Simulation summary

| Crystal | Symmetry | Case | Method | Remark | Result |
|---|---|---|---|---|---|
| anatase TiO2 | I41/amd | Au on Ti's site | DFT-HSE06 | - | Au–O nearest-neighbour bond length for charge +1 1.96 Å; Δr(Au) from the lattice site, q = +1 0.00 Å; Au–O nearest-neighbour bond length for charge -1 1.93 Å; Δr(Au) from the lattice site, q = -1 0.75 Å |
| decomposition of *(CH3)2NNH2 to *N(CH3)2 and *NH2 on CO-modified Rh(111) (CO coverage 9.9 nm⁻²) | - | 1.01 nm² surface supercell | RPBE//rev-vdW-DF2 | the surface itself rearranges; the layer rearranges into a higher form than its reference, and a lower one may exist; any barrier to entering the layer is left out; the saddle is mainly another motion than the bond's breaking | transition-state energy referenced to the vapor-phase reactant 2.21 eV |
| shorted capacitor of wurtzite Al0.67Sc0.33N (0001) on Pt(111) and under Hf-ended HfN(111) | - | 8 cation planes thick, ordered alloy with zigzag chains of the rarer cation, fcc Pt and rock-salt HfN strained to fit the film, abrupt single-domain model, polarized toward the top interface, planes counted from the interface that the polarization points away from | r²SCAN+rVV10 | not checked against measurements | Fermi-level density of states of cation layer 7 0.0018 per eV per cation; Fermi-level density of states of cation layer 8 0.0071 per eV per cation |
| amorphous multicomponent oxide with In, Ga and Zn cations in a mole ratio of 5:1:3 | - | H atom (neighbours In at 1.79 Å (which has 5 O), Zn at 1.84 Å (3 O); nearest O at 2.46 and 2.52 Å) at an O vacancy with one H 3.0 Å away (charge -1; as H on metal; the missing O was bonded to 1 Ga and 2 Zn; the metals nearest to the vacant site are Ga at 1.6 Å, Zn at 1.7 Å, Zn at 2.0 Å, Zn at 3.0 Å and Zn at 3.2 Å) | LAK on r²SCAN geometries | such values missed their lab check, which had only other elements; a learned potential made the glass; it may ionize in a larger cell; metals trap two of the electrons, and in HSE06 such forms are almost never as stable as charge +1 | electric quadrupole coupling constant C_Q of the ²H nucleus 0.047 MHz; electric-field-gradient (EFG) asymmetry η 0.59 |
| a-GaZnO (Ga:Zn = 5:1) | - | O atom (bonded to 2 Ga and 1 Zn; 2.96 Å from the defect) at an O vacancy (charge 0; the missing O was bonded to 3 Ga; nearest metals Ga at 1.6 Å, Ga at 1.6 Å, Ga at 2.9 Å, Zn at 3.7 Å and Ga at 3.7 Å) | DFT-r2SCAN | such values missed their lab check; a learned potential made the glass | ¹⁷O quadrupole coupling C_Q (eQV_zz/h) 5.04 MHz; electric-field-gradient (EFG) asymmetry η 0.47 |
| NiSi2 | Fm-3m, #225 | solute Pt atoms, element-rich limits at μi = μi(pure element) or where a vacancy formation energy reaches zero, other compounds neglected | PBEsol on r²SCAN geometries | not checked against measurements | Q_int (equilibrium, Ni-rich, from the most stable site) 4.70 eV; Q_int (equilibrium, Si-rich, from the most stable site) 4.28 eV |
| thermal ALD of TiSi2 on Si-terminated C49-TiSi2(021) (axes a < c < b) from TiCpCl3, then SiH2Cl2 | - | doses: 10 Pa for 2 s then 100 Pa for 10 s, with 5 s purges | a mean-field microkinetic model on optB88-vdW//rev-vdW-DF2 (worse than guessing on published processes) | this model missed its lab check; the model has no sink for the precursor's carbon, so any that stays limits growth; some by-products' volatility is assumed; saturation is unsure, as dense layers rebuild the surface; no growth of TiSi2, with solid C favoured; that may be false, as this functional puts deposition too far uphill | net GPC (Si, 400 °C) 0.00 atoms/nm²; net GPC (Ti, 400 °C) 0.00 atoms/nm² |
| first transition state in the aqueous cleavage of the Si-H bond of SiH(GeH3)(OH)-H (a cluster model of SiGe) by HF | - | 3 further explicit waters, etchant at 1 mol/L, associative path; at this point: Si-F forms and 2 H transfers | ωB97M-V/SMD//B3LYP-D4 | - | Wiberg bond order (WBO) of the silicon–hydrogen bond to the leaving group 0.90; intrinsic atomic orbital (IAO) charge on the Si center 0.93 e; leaving-hydrogen IAO charge -0.19 e; Si-F Wiberg bond order (forming bond) 0.31 |
| diffusion of the pair of substitutional As and a vacancy on Si sites along the (101) twin boundary in MnP-type NiSi | - | - | RPBE | not checked against measurements | defect segregation energy with respect to bulk NiSi (negative = bound) -0.02 eV |
| HF-induced Sn–N bond rupture in the oxidized tin nitride surface model SnF3-NHSn(OH)3 under aqueous conditions | - | plus 3 explicit H2O, etchant conc. 1 M, route beginning with attachment of the incoming group to the metal | LC-ωPBE-D3(BJ)/SMD//B3LYP-D4 | this method missed its lab check; includes the metal's uptake of water; the metal may hold too few waters; forms with a further bridge, which can be much lower, were left out | G_rel of the reactant complex (RC) at 25 °C, with the infinitely separated reactants set to zero -153.1 kJ/mol; ΔG_TS1 vs. isolated reactants (Sn–F bond making plus 2 H transfers, T = 25 °C) -86.6 kJ/mol; free energy at 25 °C of the intermediate with the bond unbroken and a new non-aqua ligand on the metal centre, relative to the isolated reactants -190.6 kJ/mol; Gibbs free energy of the product complex relative to the separated reactants at 25 °C -200.0 kJ/mol |
| HfZrO4 | P21 | Re on Hf's site, an ordered alloy | DFT-HSE06 | a further charge may be stable | most positive stable charge state 3 e; lower limit of the stable charge states -5 e |
| Al(N(CH3)2)(EtCp) adsorbed on Al-terminated Ni2Al3(10-11) | - | - | rev-vdW-DF2 | - | ΔΦ upon adsorption (1 adsorbate per 1.93 nm²) -0.24 eV; highest adsorbate normal-mode frequency (harmonic approximation) 3069 cm⁻¹ |